Simulation summary

Calculations on an Al-on-Si substitution (next to 2 C) in Si4CGe3 [#38] (1 in 16) with GFN1-xTB (tight binding) yield a density of electronic states g(E) within roughly 0.4 eV on either side of the Fermi level of 0.223 states/eV per atom.